Calculated properties

Compound	Symmetry	Case	Functional	Remark	top zone-centre optical mode [cm-1]
ordered Al<sub>0.8</sub>Ga<sub>0.2</sub>N	#71	-3.6% biaxial strain in the (001) plane	r2SCAN+D4	without LO-TO splitting	840
Nb<sub>2</sub>TiMo	#12	-	DFT-HSE06	without LO-TO splitting	234
ScPt<sub>2</sub>Cu	#139	-	DFT-r2SCAN	without LO-TO splitting	247
FrRbAg<sub>2</sub>Te<sub>2</sub>	#164	+3.38% shear strain between [11-20] and [1-100]	DFT-r2SCAN	without LO-TO splitting	129
TiNbMoZn	#99	-	DFT (LDA)	without LO-TO splitting	281
TaAu<sub>2</sub>	#191	-	PET-OMAD-S (machine-learned potential)	without LO-TO splitting	185
HT-TiPtGe	-	-	PET-OMAD-S (machine-learned potential)	without LO-TO splitting	296
NbCo3Al2	P4/mmm	at 10 GPa	DFT-HSE06	without LO-TO splitting	425
Zr<sub>3</sub>MnO	#221	-3% uniaxial strain along [110]	CHGNet 0.3.0 (machine-learned potential)	without LO-TO splitting	468
half-Heusler NbIrSn	-	-	DFT (LDA)	without LO-TO splitting	201
PtCoZnGa	F-43m	-	DFT-PBEsol	not the ground state; without LO-TO splitting	210
CuAgGa<sub>2</sub>S<sub>2</sub>Se<sub>2</sub>	#1	on the lattice of CuAgIn2S2Se2	DFT-PBEsol	without LO-TO splitting	270
CaInN	P4/nmm	-	DFT-r2SCAN	without LO-TO splitting	647
ordered KCl<sub>0.5</sub>Br<sub>0.5</sub>	#123	-	DFT-r2SCAN	without LO-TO splitting	148
L12 NbZn<sub>3</sub>	#221	-	N12	without LO-TO splitting	231
Zr<sub>2</sub>AlC	#194	on the lattice of Nb2AlC	PET-OMat-S (machine-learned potential)	without LO-TO splitting	650
Ba<sub>4</sub>RhAsBrCl	#10	-1% uniaxial strain along [010]	DFT-PBEsol	without LO-TO splitting	155
Al<sub>4</sub>NAs<sub>3</sub>	#25	-	GFN1-xTB (tight binding)	without LO-TO splitting	495
TaMo<sub>5</sub>	#10	-	DFT-PBEsol	doubtful: it relaxed to a cell whose proportions differ from the given one's by over 8%; without LO-TO splitting	271
SrLa2Se2F4	I4/mmm	-	DFT-PBEsol	without LO-TO splitting	368
Sr2AgMg	Amm2	-	PET-OMAD-S (machine-learned potential)	without LO-TO splitting	206
wurtzite BeS	P63mc	+1.5% biaxial strain in the (11-20) plane, other dimensions held	SevenNet-l3i5+D3(BJ) (machine-learned potential)	without LO-TO splitting	582
Al<sub>4</sub>NP<sub>2</sub>Sb	#115	+1.6% biaxial strain in the (110) plane	DFT-PBEsol	without LO-TO splitting	471
InAl<sub>2</sub>P<sub>2</sub>As	#156	-	DFT-r2SCAN	without LO-TO splitting	425
BaMgAu2Zn	I-4m2	-	DFT-HSE06	without LO-TO splitting	222
Cs3Rb2AuSb2	R-3m	-	DFT-PBEsol	without LO-TO splitting	165
ordered Sn<sub>0.25</sub>Ge<sub>0.75</sub>Pb<sub>2</sub>	#156	-	PET-MAD-S 1.6 (machine-learned potential)	without LO-TO splitting	182
beta-BaZrP<sub>2</sub>O<sub>8</sub>	-	-	DFT-HSE06	without LO-TO splitting	1226
TlCdAsCl<sub>6</sub>	#149	-	MACE-MPA-0 (machine-learned potential)	without LO-TO splitting	240
Hf<sub>4</sub>N	#221	-	PET-OMat-S (machine-learned potential)	without LO-TO splitting	479
W2Mo3	R-3m	-	DFT-PBEsol	without LO-TO splitting	252
TiIrP	#216	at 2 GPa	HISS	without LO-TO splitting	317